The (001) face of monoclinic PaK2F7 (C2/c, monoclinic) (outermost layer a half layer of F, subsurface a half layer of F and F, from the bulk band edges) was studied in DFT-HSE06, where its electron affinity equals 4.3 eV.

Within DFT-HSE06, the (102) surface of AgCuGa2Se4 (I-4) (ending in Se over AgCuGa2Se2, from the bulk band edges) is found to have an electron affinity of 4.5 eV.

Within r2SCAN+rVV10, the (20-1) face of monoclinic Sn2O3 (C2/m, monoclinic) (outermost layer Sn, subsurface O, from the bulk band edges) is found to have an electron affinity of 3.8 eV.

The (111) surface of Ag3TaTe4 (P-43m) (ending in Ta over 4 Te, from the bulk band edges) was studied in r2SCAN+rVV10, where its electron affinity equals 3.1 eV.

Within DFT-r2SCAN, the (0001) face of trigonal MgSiTeO6 (P-31c, trigonal) (outermost layer a half layer of Mg, subsurface 3 O, from the bulk band edges) is found to have an electron affinity of 2.8 eV.

The (001) face of orthorhombic Sn2Ca3Sr (Pmc21, orthorhombic) (outermost layer Ca, subsurface Ca and Sn, from the bulk band edges) was studied in DFT-r2SCAN, where its electron affinity equals 2.1 eV.

Within r2SCAN+rVV10, the (100) face of monoclinic Sb4P6Se18 (P21/c, monoclinic) (outermost layer Se (out of 3 Se), subsurface Sb, P, Se, 2 Se (out of 3 Se) and Se, from the bulk band edges) is found to have an electron affinity of 4.0 eV.

Within DFT-r2SCAN, the (01-12) surface of YScO3 (R-3) (ending in O over O and Y, from the bulk band edges) is found to have an electron affinity of 0.4 eV.

The (001) surface of ZnNiP4O12 (C2/c) (ending in 2 O over O, from the bulk band edges) was studied in r2SCAN+U, where its electron affinity equals 4.9 eV.

The (110) face of melilite CoSr2Si2O7 (outermost layer SiO, subsurface 2 O, from the bulk band edges) was studied in DFT-HSE06, where its electron affinity equals 1.5 eV.

Within DFT-HSE06, the (13-3) face of monoclinic Zn2MgO3 (Cc, monoclinic) (outermost layer Zn2MgO3, subsurface Zn2MgO3, from the bulk band edges) is found to have an electron affinity of 3.5 eV.

The (001) face of monoclinic AgO (outermost layer O, subsurface 2 Ag, from the bulk band edges) was studied in DFT-HSE06, where its electron affinity equals 5.6 eV.